First-principles data

- bare tungsten(110) versus amorphous SiO2, OH coverage 4.1 nm⁻², initial uptake of (cyclopentadienyl)tris(dimethylamido)hafnium after the inhibitor C6H6 (100 Pa; a layer with a one-molecule gap in each cell wherever it stays), precursor pressure of 10 Pa: transition-state theory on optB88-vdW//r²SCAN+rVV10 (no better than guessing on published processes) (remark: r2SCAN+rVV10 missed its lab check on sticking probabilities; first steps on ideal surfaces, not a film's selectivity; one patch of a glass that a learned potential made; the limits are for a further step that takes 1 s or no time; the slab has a lower form; this approach missed its lab check on selectivity; uptake on W(110) is rough) lower limit of log10 of the uptake-rate ratio W(110)/SiO2 at 150 °C -2.4, upper limit of log10 of the uptake rate on W(110) over that on SiO2 at 150 °C 0.0